{"formula": "half-monolayer (2×1) phase of O in triply coordinated sites on Mo(110)", "case": "surface Mo atom (bonded to 2 O and 10 Mo, and to F of the adsorbate; 1.1 Å below the adsorbate-free surface's top heavy atom; one of 2 alike) beside reacted F2 (split into 2 × F (on Mo)), adsorbed at an areal density of 0.89/nm²", "xc": "RPBE ΔSCF on r²SCAN+rVV10 geometries", "remark": "its lab check passed, but had no case like this; other products may be lower", "BE(Mo 3d5/2) relative to the Fermi edge with single-line experimental calibration [eV]": 228.34, "Mo 3d5/2 BE shift from the substrate signal [eV]": 0.44}